| crystal | case | functional | remark | reaction energy (each species adsorbed separately) [eV] |
|---|---|---|---|---|
| *SiH₂N(C(CH₃)(NCH₃))(CH₃) → *Me-amd + *SiH₂ on CoSi(100) (Co/Si-term.) | Me-amd: N,N'-dimethylacetamidinate | RPBE//rev-vdW-DF2 | not checked against measurements | -0.29 |
| reaction Ni(iPr-amd)* → Ni(CH3CH(CH3)NC(CH3)NC(CH3)CH3)* + H* on Al/Ni-terminated NiAl(110) | iPr-amd: N,N'-diisopropylacetamidinate | optB88-vdW//rev-vdW-DF2 | this method puts whole depositions too far uphill | 0.56 |
| loss of one H atom from adsorbed CHCH₂OH to the Ir(111) surface, leaving CCH₂OH* and H* | - | RPBE//rev-vdW-DF2 | not checked against measurements | -0.60 |
| elementary step Al(N(CH₃)₂)(CH₃)₂* → N(CH₃)₂* + Al(CH₃)₂* on Al₃Ti(110) with Al termination | - | r2SCAN+rVV10//rev-vdW-DF2 | this method puts whole depositions too far uphill | 0.13 |